DFT results

crystal & symmetry & case & functional & remark & result \\
\hline
Ca4Co8Ga11Ge & Imm2, No. 44 & - & HSE12 & - & mean density of states in a window of roughly ±0.4 eV centred on EF 0.334 states/eV per atom \\
Hf4Se5Te3 & Pm, No. 6 & neutral H in an interstitial position (H_{i}), 24-atom cell, from the pure elements & HSE06+D3(BJ) & doubtful: it includes the strain energy of another functional's geometry & formation energy 1.20 eV \\
CuH & P63mc & (11-20) surface, 5.7 Å film & LDA & - & calculated minimum direct band gap 1.477 eV \\
Fe6CoPd & R-3m, No. 166 & Mn replacing Fe (MnFe) (next to 1 Co, 10 Fe and 3 Pd), 1 in 24 & GGA-PBEsol & - & substitution energy E_sub 0.23 eV \\
B2PSb(11-20) slab & R3m, No. 160 & 3.5 Å film & LAK & doubtful: it includes the strain energy of another functional's geometry & specific surface energy 0.75 J/m² \\
LaCu6In6 & C2/m, No. 12 & Au replacing Cu (AuCu) (site 1 of 2), 1 in 12 & PET-OMat-S (machine-learned potential) & - & substitution energy E_sub -0.55 eV \\
Nb3Ru(001) slab & Cmcm, No. 63 & 9.0 Å film & GGA-PBEsol & - & vacuum work function 4.47 eV \\
TiPd4Al3(11-20) slab & R-3m, No. 166 & 8.7 Å film & r2SCAN+SOC & - & vacuum work function 4.59 eV \\
MnAt2 & C2/m, No. 12 & neutral Mn antisite on the At site (MnAt), 36-atom cell & mBEEF & - & total spin moment ms of the cell 4 Bohr magnetons; maximum atom-resolved spin moment 4.503 Bohr magnetons \\
Ti2GaC MAX phase & P63/mmc, No. 194 & Si replacing C (SiC), 12.5% Si & GGA-PBEsol & - & mean density of states in a window of roughly ±0.4 eV centred on EF 0.426 states/eV per atom \\
Ti4SiC2Sb & P-6m2 & (11-20) surface, 4.7 Å film & optPBE-vdW & - & vacuum work function 3.97 eV \\
Pt3Ni2CuAl9 & P3m1, No. 156 & Au replacing Pt (AuPt) (site 1 of 3), 1 in 9 & r²SCAN & - & cell length a 4.141 Å; lattice parameter c 15.17 Å; average of the 11 shortest interatomic distances from the doping site 2.687 Å; relative change in volume per atom 0.405 % \\